Calculated properties

Compound; System; Theory; Remark; Result
clean (10-10)-oriented AlN surface; "reaction N2H4(g) → NH2* + NH2* (dissociative adsorption; NH2 goes to the Al atom and NH2 to the N atom) at two top atoms that face each other across a trough (bare Al and bare N), 1.23 nm² cell"; r²SCAN+rVV10; -; "final-state N–Al bond length (new bond) 2.11 Å; length of the new N-N bond in the product 1.48 Å"
(01-12) surface of α-AlF3 at its pentacoordinate site; ligand transfer F* + Si(CH3)3(NMe2) → NMe2* + SiF(CH3)3, which hands NMe2 to a top Al atom (originally bonded to 5 F), 1.92 nm² cell; r²SCAN+rVV10; the product has a lower form; N-Al distance of the newly formed bond in the product 1.82 Å